First-principles data

[PBE+U] rhombohedral BaFe2As2O8 (space group R-3): lattice constant a = 5.088 Å, unit cell dimension c = 24.28 Å
[r²SCAN] monoclinic Li4MnTe3O12 (space group P2): largest local magnetic moment (spin contribution) = 2.890 μB
[GW (G0W0 from PBE)] cubic K2NaAsCl6 (space group Fm-3m): calculated VBM–CBM gap = 4.9 eV
[PET-MAD-S 1.6 (machine-learned potential)] Pt2Si3 (space group P63/mmc), +1.6% biaxial strain in the (0001) plane: softest optical mode frequency at q = 0 (negative if unstable) = 12.91 cm-1